DFT results

reaction CH<sub>3</sub>NCH* + O* → CH<sub>3</sub>NC* + OH* on the Ru(0001) surface by harmonic transition-state theory on r2SCAN+rVV10//rev-vdW-DF2 (remark: the same calculation in rev-vdW-DF2 missed its lab check on barriers) -> log10 of the forward rate constant in s⁻¹ (200 °C, per site at unit coverages) -5.7, log10 of the forward rate constant in s⁻¹ (300 °C, per site at unit coverages) -2.2, log10 of the forward rate constant in s⁻¹ (400 °C, per site at unit coverages) 0.3, log10 of the backward rate constant in s⁻¹ (300 °C, per site at unit coverages) 3.3